Compound  Symmetry  Theory  Remark  Highest zone-center phonon frequency [cm⁻¹]
WPt2SSe5  P3m1  r2SCAN+rVV10  without LO-TO splitting  330
As2 Bi1 Ga4 P1  Amm2, #38  LDA  without LO-TO splitting  332